Calculated properties

crystal; symmetry; system; theory; remark; me* [mₑ]; measured
In₃Al₅Sb₈; Cm, monoclinic; -; BLYP+D3; -; 0.06; -
In₂GaAlO₆; R3, rhombohedral; -; GGA-PBE; -; 0.21; -
quartz (silicon(IV) oxide); P3₂21, trigonal; ε_[112̄0] = +1%, uniaxial; GGA-PBEsol; -; 0.50; SiO2 (amorphous): electron mass 0.5 m_e (film, tunnelling effective mass, thermally grown thin oxide, Fowler-Nordheim tunnelling)
SnGe₂HfO₈; Cmm2, orthorhombic; -; GGA-PBEsol; -; 0.27; -
MgZn7O8; Pm; -; GGA-PBEsol; -; 0.17; -
AgTlTeO₃; Iba2, orthorhombic; shear strain of +2.25% between the [100] and [010] directions; rev-vdW-DF2; -; 0.58; -
ScInN₂; P3m1, trigonal; -; GGA-PBEsol; -; 0.20; -
HfSnSeS3; -; sheet; r²SCAN; -; 0.32; -
Mg3CdZn2O6; Cm; +1% biaxial strain in the (001) plane; LAK; -; 0.30; -
defect chalcopyrite HgGa2Se4; I-4; -1% biaxial strain in the (001) plane; GGA-PBEsol; -; 0.10; -
calcium selenate (CaSeO₄); F4̄3m, cubic; -; GGA-PBE; -; 0.42; -
HgZn₅S₆; Pm, monoclinic; constrained to the HgZn₅Se₆ lattice; GGA-PBEsol; -; 0.10; -
ScGa₂AlSe₆; R3, rhombohedral; -; r²SCAN; doubtful; 0.44; -
Al₃As₂Sb; C222, orthorhombic; -; GGA-PBE; -; 0.13; -
TaNbO₅; I4mm, tetragonal; -; GGA-PBEsol; -; 0.38; -
Al₂PAs; P4̄m2, tetragonal; -; LDA; doubtful; 0.32; -